Calculated properties

r²SCAN predicts that aluminum niobate [Pbcn] (temperature: 600 K) has a lattice thermal conductivity (a) of 4.0 W/(m K), a lattice thermal conductivity (b) of 2.4 W/(m K) and a lattice thermal conductivity (c) of 4.1 W/(m K).
r2SCAN+rVV10 and r2SCAN predicts that BaCaCdSb2 [Cmc21] has a mean longitudinal polar phonon of 18 meV.